First-principles data

Q: What does r²SCAN+rVV10 give for cubic ZrOSe (P2_13, #198)?
A: The heat of formation is -2.67 eV atom⁻¹.

Q: What does DFT-r2SCAN give for monoclinic ZrThO4 (P2_1, #4)?
A: The heat of formation is -3.87 eV atom⁻¹.

Q: What does HSEsol give for triclinic Cd7Mg16Sb2Te23 (P1, #1)?
A: The calculated band gap including spin-orbit coupling is 1.66 eV, the density ρ is 4.52 g/cc and the E_hull (compound itself excluded from the hull) is 49 meV per atom.

Task: estimate the DFT-r2SCAN result for monoclinic ReBa2CsO6 (P2_1/c, #14).
Answer: G 22 GPa and elastic modulus 59 GPa

Task: estimate the r²SCAN+rVV10 result for monoclinic bismuth scandium oxide.
Answer: magnetization M 0.00 μB/atom

Task: estimate the DFT-r2SCAN result for orthorhombic ZrSc3N4 (Cmmm, #65).
Answer: heat of formation -2.16 eV atom⁻¹

Q: What does DFT-HSE06 give for rhombohedral In2TeS (R3m, #160)?
A: The calculated E_g is 0.89 eV.

Q: What does G0W0 from r²SCAN give for orthorhombic H2SiCO (Pnma, #62)?
A: The calculated direct–fundamental quasiparticle gap difference (G₀W₀, electron–hole interaction neglected) is 0.00 eV.